Calculated properties

Be2Na2SbAs (P-6m2), (1,1) superlattice / r²SCAN+D3(BJ) / total (electronic + ionic) dielectric constant 11.8